{"compound": "RbAuSe (rubidium gold selenide)", "space_group": "Cmcm, orthorhombic", "system": "under biaxial strain of +2% in the (001) plane, other dimensions fixed", "method": "DFT-PBEsol", "remark": "without LO-TO splitting", "top optical phonon [cm-1]": 234}
{"compound": "Ba2RhZnSe6", "space_group": "Fm-3m", "method": "MACE-MPA-0 (machine-learned potential)", "remark": "without LO-TO splitting", "top optical phonon [cm-1]": 187}
{"compound": "Sc-Mn-Ga compound Sc₂MnGa", "space_group": "P4/mmm, tetragonal", "method": "MACE-MPA-0 (machine-learned potential)", "remark": "without LO-TO splitting", "top optical phonon [cm-1]": 192}
{"compound": "Ir4In3Sn3", "space_group": "P2/m", "method": "PET-MAD-S 1.6 (machine-learned potential)", "remark": "without LO-TO splitting", "top optical phonon [cm-1]": 197}
{"compound": "Sc-Rh-Al compound ScRh₄Al₃", "space_group": "R-3m, rhombohedral", "method": "DFT-PBEsol", "remark": "without LO-TO splitting", "top optical phonon [cm-1]": 334}
{"compound": "Y3PtCd2", "space_group": "P-3m1", "method": "SevenNet-0 (machine-learned potential)", "remark": "without LO-TO splitting", "top optical phonon [cm-1]": 137}
{"compound": "SnTi₃S₈ (tin titanium sulfide)", "space_group": "R-3m, rhombohedral", "method": "GFN1-xTB (tight binding)", "remark": "doubtful: it relaxed to a cell whose proportions differ from the given one's by over 8%; without LO-TO splitting", "top optical phonon [cm-1]": 357}
{"compound": "Ba₃SrFe₂Se₉ (barium strontium iron selenide)", "space_group": "P3m1, trigonal", "method": "DFT-PBEsol", "remark": "not the ground state; without LO-TO splitting", "top optical phonon [cm-1]": 214}
{"compound": "PbAuBiSe₃ (lead gold bismuth selenide)", "space_group": "P2₁/m, monoclinic", "method": "PET-OMat-S (machine-learned potential)", "remark": "without LO-TO splitting", "top optical phonon [cm-1]": 197}
{"compound": "Ca-Au-Hg compound CaAu₄Hg₂", "space_group": "I4/mmm, tetragonal", "method": "PET-OMAD-S (machine-learned potential)", "remark": "without LO-TO splitting", "top optical phonon [cm-1]": 179}
{"compound": "Y₃In₃Si (yttrium indium silicide)", "space_group": "Imm2, orthorhombic", "method": "PET-OMat-S (machine-learned potential)", "remark": "without LO-TO splitting", "top optical phonon [cm-1]": 330}
{"compound": "MnCr₃Te₄ (manganese chromium telluride)", "space_group": "P-42m, tetragonal", "method": "DFT (LDA)", "remark": "without LO-TO splitting", "top optical phonon [cm-1]": 280}
{"compound": "TiCdSeO₆", "space_group": "P-31c, trigonal", "method": "PET-MAD-S 1.6 (machine-learned potential)", "remark": "without LO-TO splitting", "top optical phonon [cm-1]": 733}
{"compound": "Ga₃In₅Te₄Se₄", "space_group": "P3m1, trigonal", "method": "MACE-MPA-0+D3(BJ) (machine-learned potential)", "remark": "without LO-TO splitting", "top optical phonon [cm-1]": 245}
{"compound": "Nb3CrAl2Ge2", "space_group": "P3m1", "method": "PET-OMat-S (machine-learned potential)", "remark": "not the ground state; without LO-TO splitting", "top optical phonon [cm-1]": 345}
{"compound": "WNb2MoAs4", "space_group": "Pmm2", "method": "PET-OMAD-S (machine-learned potential)", "remark": "without LO-TO splitting", "top optical phonon [cm-1]": 284}
{"compound": "Ta2Cr2AlC3", "space_group": "P63/mmc", "method": "MACE-MPA-0 (machine-learned potential)", "remark": "without LO-TO splitting", "top optical phonon [cm-1]": 629}
{"compound": "C₆H₈As₂O₄S", "space_group": "P2₁/m, monoclinic", "method": "rVV10", "remark": "without LO-TO splitting", "top optical phonon [cm-1]": 3221}
{"compound": "U-Ir-Pb compound UIrPb₂", "space_group": "Immm, orthorhombic", "method": "PET-OMat-S (machine-learned potential)", "remark": "without LO-TO splitting", "top optical phonon [cm-1]": 182}
{"compound": "Au2AlGaSe4", "space_group": "I222", "method": "PET-MAD-S 1.6+D3(BJ) (machine-learned potential)", "remark": "without LO-TO splitting", "top optical phonon [cm-1]": 387}
{"compound": "Co-Ni-Cu compound CoNi₄Cu₃", "space_group": "Cmm2, orthorhombic", "method": "EAM (force field)", "remark": "without LO-TO splitting", "top optical phonon [cm-1]": 309}
{"compound": "Cu12In3Sn", "space_group": "P4/mmm", "method": "DFT-PBEsol", "remark": "without LO-TO splitting", "top optical phonon [cm-1]": 212}
{"compound": "C₈H₄N₂Se₂", "space_group": "P2₁/c, monoclinic", "system": "1 GPa", "method": "HSE06+D3", "remark": "without LO-TO splitting", "top optical phonon [cm-1]": 3230}
{"compound": "Sr₂AlBiO₆ (strontium aluminum bismuth oxide)", "space_group": "I4/m, tetragonal", "method": "SevenNet-0 (machine-learned potential)", "remark": "without LO-TO splitting", "top optical phonon [cm-1]": 630}